[r2SCAN] the Σ3 (110) twist grain boundary in bcc Mo, pulled along its normal at 0 K with the lateral lattice held, 39-site bicrystal 2.7 Å across at its narrowest with boundaries 15 Å apart, 450 eV cutoff, strain counted from the clean bicrystal's length (remark: not fully relaxed): radius of the largest void, to the nearest nucleus (at 21% strain) = 2.6 Å, largest lateral slip between neighbouring atoms (at 21% strain) = 0.3 Å